compound & space group & functional & remark & E$_{form}$ [eV atom⁻¹] & observed \\
\hline
CrSi & P2$_1$3 & DFT-PBE & doubtful: it includes the strain energy of another functional's geometry & -0.3 & formation enthalpy = -53.3 kJ/mol, or -0.276 eV/atom (298 K, Knudsen effusion mass spectrometry) \\